Calculated properties

interstitial H$_{2}$ molecule in a-GaZnO with Ga:Zn = 1:5, mean over sites beside voids by HISS (remark: a learned potential made the glass; not checked against measurements) -> lowest single-hop barrier (charge 0, from H2 to one H on metal and a hydroxyl) 0.62 eV, lowest single-hop barrier (charge 0, H2 moves to another place) 0.83 eV
cyclo[CH2CH2CH2CHCH] adsorbed on Al-terminated γ-TiAl(110) by rev-vdW-DF2 (remark: this method missed its lab check) -> adsorption energy (negative if bound) -0.54 eV, formation energy (against CH4(g) and H2(g)) 4.27 eV
CH$_{3}$CCHCCH$_{2}$* dissociation to CH$_{2}$CCHCCH$_{2}$* + H* on the Al$_{3}$Sc(111) surface exposing both Al and Sc by rev-vdW-DF2 -> C-H distance in the transition state (breaking bond) 1.65 Å, magnitude of the transition state's imaginary frequency (rigid slab) 1042 cm-1, net Bader charge on the adsorbate in the transition state -2.70 e, zero-point correction to the forward barrier -0.17 eV
Al$_{3}$Zr [No. 139], stoichiometric compound, Al3Zr-type (D0_23) structure by RPBE + transition-state theory with r²SCAN vibrations (remark: the same calculation in r2SCAN missed its lab check on diffusion in compounds; a lower path may exist) -> Arrhenius activation energy at 300 °C of the net-transport (not tracer) diffusivity of whole formula units (in the basal plane) 3.89 eV, log10 of the net-transport (not tracer) diffusivity of whole formula units in cm²/s at 100 °C (in the basal plane) -52.9, log10 of the net-transport (not tracer) diffusivity of whole formula units in cm²/s at 300 °C (in the basal plane) -34.6, log10 of the net-transport (not tracer) diffusivity of whole formula units in cm²/s at 400 °C (in the basal plane) -29.5
amorphous mixed oxide of indium, gallium and zinc in the atomic proportions 5:1:3, In atom (bonded to 6 O; 2.51 Å from the defect) at interstitial H (charge +1; as a hydroxyl; nearest metals In at 2.3 Å, In at 2.5 Å, In at 2.6 Å, Ga at 2.6 Å and In at 3.2 Å) by HSE06 on r²SCAN geometries (remark: such values missed their lab check, which had only other elements; a learned potential made the glass) -> quadrupole coupling C_Q of ¹¹⁵In 191 MHz
TiN(001)/a-ZrO$_{2}$/TiN(001) MIM structure with 5.2 added oxygen atoms per nm², interstitial O (1.9 Å into the amorphous ZrO2 from the electrode's outer plane; nearest its centre are O at 0.0 Å, Ti at 2.0 Å and Ti at 2.0 Å) in a stack by PBEsol on r²SCAN geometries (remark: atoms' shifts narrowly missed their lab check; one small model of the interface; includes a wider rearrangement of the stack) -> initial-state O 1s binding-energy shift caused by the defect (one atom 3.2 Å from the defect's centre, the higher in value of 2 sorts there) 0.03 eV, initial-state O 1s binding-energy shift caused by the defect (one atom 3.4 Å from the defect's centre) 0.02 eV, initial-state O 1s binding-energy shift caused by the defect (one atom 3.5 Å from the defect's centre) 0.07 eV
amorphous InGaZnO4 (cooled at 270 K/ps), In atom (neighbours O at 2.03, 2.04, 2.07 and 2.31 Å; nearest metal In at 3.18 Å; 2.18 Å from the defect) at an O vacancy (charge +1; the missing O was bonded to 1 In, 1 Ga and 2 Zn; nearest metals Ga at 1.9 Å, In at 2.2 Å, Zn at 2.4 Å, Zn at 2.6 Å and Ga at 3.4 Å) by r2SCAN meta-GGA (remark: a learned potential made the glass; this form is never the stable one in HSE06) -> net s spin on the atom (in its PAW sphere) 0.012 electrons, net p spin on the atom (in its PAW sphere) 0.012 electrons, net d spin on the atom (in its PAW sphere) 0.006 electrons
polar o-phase of ZrO$_{2}$ (Pca2₁), pinned to the (111) surface mesh of the polar phase at -1% biaxial strain, own lowest-energy film orientation by r²SCAN+rVV10 (remark: not checked against measurements) -> shortest edge of the pseudocubic cell 5.049 Å, middle edge of the pseudocubic cell 5.060 Å, longest edge of the pseudocubic cell 5.247 Å
w-AlN with 6.25% Hf and 2.08% compensating vacancies on the cation sublattice, (0001)-oriented film at +1% biaxial strain, single Al$_{44}$Hf$_{3}$N$_{48}$ special quasirandom structure by r²SCAN+rVV10 (remark: this method missed its lab check) -> optical permittivity perpendicular to c 4.42, optical permittivity along c 4.61
Ir_i in amorphous Ni$_{50}$Zr$_{50}$, inserted into the largest voids, then relaxed, average over sites by r2SCAN meta-GGA (remark: not checked against measurements; a learned potential made the glass) -> solution energy (against bulk Ir) -1.26 eV, solution energy at the easiest hop's saddle (against bulk Ir) -0.33 eV
a shorted capacitor of polar (Pca21) Hf0.5Zr0.5O2 (001) between Mo(110) electrodes, 8 cation planes thick, ordered alloy, bcc Mo strained to fit the film, abrupt single-domain model, polarization counted from cubic fluorite by TASK on r²SCAN+rVV10 geometries (remark: the same calculation in HSE06 missed its lab check) -> electron barrier (interface that the polarization points away from) 1.94 eV, electron barrier (interface that the polarization points toward) 1.72 eV, hole barrier (interface that the polarization points away from) 3.40 eV, hole barrier (interface that the polarization points toward) 3.62 eV
single-layer MoS$_{2}$ with an amorphous HfO$_{2}$ overlayer, O atom (bonded to 1 H at 0.98 Å and 2 Hf at 2.11 to 2.12 Å; bonded to the added H; 6.4 Å into the amorphous HfO2 from the interface) at interstitial H (charge +1; 5.9 Å into the amorphous HfO2 from the interface) in a stack by HSE06 ΔSCF on HSE06+D3(BJ) geometries (remark: atoms' shifts narrowly missed their lab check; one small model of the interface) -> core-level O 1s binding-energy shift (relative to the same atom without the defect) 2.21 eV
OH-terminated α-Al$_{2}$O$_{3}$(0001) with a bridging OH density of 15.3 nm⁻², ordered monolayer of the aminosilane C15H35NSi (O-H* + R-SiMe2(NMe2) → O-SiMe2R* + HNMe2, R = undecyl), coverage 2.56 molecules nm⁻², 2 per surface cell by r²SCAN+rVV10 on rev-vdW-DF2 geometries (remark: this kind of calculation missed its lab check; such changes were mostly too negative) -> change in work function on coating (the step in the vacuum level, with no band bending) 0.32 eV
gadolinium- and titanium-doped Pca2_1 Hf$_{0.5}$Zr$_{0.5}$O$_{2}$ with the two dopants on 12.5% and 6.25% of the cation sites respectively and 3.12% of the O sites vacant for charge compensation, fully relaxed, single Hf$_{13}$Zr$_{13}$Gd$_{4}$Ti$_{2}$O$_{62}$ SQS by r2SCAN meta-GGA (remark: the polar phase is strongly distorted) -> mean static permittivity (at fixed strain) 25.5, static permittivity along the long axis a (at fixed strain) 22.0, static permittivity along b (at fixed strain) 26.6, static permittivity along the polar axis c (at fixed strain) 27.8
a free-standing (101) film of 8 cation layers cut from polar orthorhombic (Pca21) Hf0.5Zr0.5O2, polar axis c, Hf and Zr in alternate planes, in-plane lattice relaxed, with areas as cut, with 1 × (OH⁻ added on the positive face and H⁺ added on the negative face) per 37 Å² cell by HSE06 on r²SCAN+rVV10 geometries (remark: not checked against measurements; sensitive to the arrangement of H; the k-mesh can miss a band edge) -> ionisation energy (polarization's positive face) 6.97 eV, ionisation energy (polarization's negative face) 6.96 eV, electron affinity (polarization's positive face) 1.46 eV, electron affinity (polarization's negative face) 1.44 eV, calculated band gap (counting any surface states) 5.51 eV
TiN(111) with a mixed O/OH termination (O:OH = 2:1) filling all sites of the next N layer, Mo atom (bonded to H and 5 Cl, and to Ti of the surface) of intact adsorbed MoCl5, surface coverage 1.08 nm⁻² by r²SCAN on r²SCAN+rVV10 geometries (remark: an idealized termination; may be in another magnetic state; a bond of the surface opens) -> Bader charge of Mo (ground state) 1.79 e, Bader charge of Mo (with the core hole, counting its charge) 1.49 e, local spin moment of Mo (ground state) 0.04 μB, local spin moment of Mo (with the core hole) 2.26 μB, adsorbate's gain of Bader electrons with the core hole (which overstates the charge transfer) 1.04